Calculated properties

RhV3S4 [C2/m] was studied in r2SCAN meta-GGA, where its density equals 5.15 g/cm^3, its energy relative to competing phases equals 125 meV/atom and its cohesive energy equals 4.93 eV atom⁻¹.
Within r2SCAN meta-GGA, the (0001) face of AsPtTm [#187] is found to have an E_surf of 1.36 J/m².